formula & symmetry & method & result \\
\hline
VCrRb$_{2}$F$_{6}$ & I4/mmm & r2SCAN+U & ΔE$_{f}$ -2.97 eV per atom \\
RbTiF5 & R-3c & r2SCAN+U & total magnetic moment per atom 0.00 Bohr magnetons per atom \\